DFT results

[r2SCAN] PbSi4C5 (I-4m2): electron band mass = 0.32 mₑ